rVV10 predicts that BaPbZr2O6 (Pmm2) (+3% uniaxial strain along [001]) has a V/N of 15.4 Å³ per atom.